Simulation summary

Within DFT-r2SCAN, Ti₅InBi₂ (I4/mcm, #140) is found to have a quadrupole coupling size (Bi) of 315 MHz and a highest NQR line (Bi) of 51.5 MHz.
ScTaB₃ (Cmcm, #63) was studied in DFT-r2SCAN, where its quadrupole coupling size (Ta) equals 1131 MHz and its highest NQR line (Ta) equals 242 MHz.
C12H10Cl2NNaO5 (P-1) was studied in r2SCAN+rVV10, where its quadrupole coupling size (N) equals 1.11 MHz and its highest NQR line (N) equals 0.847 MHz.
Within DFT-r2SCAN, K₃NaRe₂O₉ (P6₃/mmc, #194) is found to have a quadrupole coupling size (Re) of 695 MHz and a highest NQR line (Re) of 209 MHz.